DFT results

GFN1-xTB (tight binding) gives a sheet of WSe2 (under an in-plane biaxial strain of +4%) a lowest optical phonon frequency at Γ (imaginary shown as negative) of 171.6 cm-1. rev-vdW-DF2 gives ordered Ba0.5Ca0.5TiO3 in P4/mmm a theoretical direct gap E_g,dir of 2.084 eV.